First-principles data

Fe-Pt-Ni compound Fe2PtNi (I-4m2), (100)-oriented surface, film 3.7 angstroms in thickness by PET-OMat-S (machine-learned potential) -> surface formation energy 2.16 J m-2
BaPt (P63/mmc), (11-20) surface, 12.5 Å film by SCAN+rVV10 -> surface formation energy 0.89 J m-2
Cs2TaBr6 (P-3m1), (0001) surface, 18.8 Å film by HSE06 hybrid DFT (remark: doubtful: it includes the strain energy of another functional's geometry) -> surface formation energy 0.02 J m-2
Sc-Au-Ga compound Sc4AuGa3 (P4/mmm), (110)-oriented surface, film 7.1 angstroms in thickness by r2SCAN meta-GGA -> surface formation energy 1.24 J m-2
(11-20) Hf3NbC2Si2 surface (P3m1), film 4.8 angstroms in thickness by TM (remark: doubtful: it includes the strain energy of another functional's geometry) -> surface formation energy 2.66 J m-2
Sc-Pd-Ni-Zn compound Sc4Pd2NiZn (R-3m), (11-20)-oriented surface, film 6.9 angstroms in thickness by PET-OMat-S (machine-learned potential) -> surface formation energy 1.11 J m-2
Nb4AgSnC2 (niobium silver tin carbide) (P-6m2), (11-20)-oriented surface, film 7.9 angstroms in thickness by r2SCAN meta-GGA -> surface formation energy 2.12 J m-2
Ti-Mo compound TiMo6 (Fmmm), (100)-oriented surface, film 7.8 angstroms in thickness by HSEsol (remark: doubtful: it includes the strain energy of another functional's geometry) -> surface formation energy 3.64 J m-2
InSnSb (indium tin antimonide) (P63mc), (11-20)-oriented surface, film 4.2 angstroms in thickness by HISS (remark: doubtful: it includes the strain energy of another functional's geometry) -> surface formation energy 0.36 J m-2
Sc-Co-In compound Sc5Co2In4 (Pbam), (100)-oriented surface, film 3.7 angstroms in thickness by HSE06 hybrid DFT (remark: doubtful: it includes the strain energy of another functional's geometry) -> surface formation energy 1.27 J m-2
Ti-Co-Ga compound Ti2CoGa3 (P63/mmc), (10-10)-oriented surface, film 4.3 angstroms in thickness by DFT-LDA (remark: doubtful: it includes the strain energy of another functional's geometry) -> surface formation energy 1.90 J m-2
(110) Pb4SSe2Te surface (P4/mmm), film 12.3 angstroms in thickness by SevenNet-0 (machine-learned potential) -> surface formation energy 0.09 J m-2
Ti-Pd-Al compound Ti3PdAl2 (Cmmm), (100)-oriented surface, film 7.6 angstroms in thickness by EAM (force field) -> surface formation energy 1.23 J m-2
(110) ordered Ta2W2.5Mo0.5 surface (P4/mmm), film 4.5 angstroms in thickness by DFT (PBEsol) -> surface formation energy 3.23 J m-2
(010) Ge3C surface (Imm2), film 11.8 angstroms in thickness by PET-OMat-S (machine-learned potential) -> surface formation energy 0.00 J m-2
Mg8Ga (I4/mmm), (001) surface, 8.8 Å film by WC (remark: doubtful: it includes the strain energy of another functional's geometry) -> surface formation energy 0.86 J m-2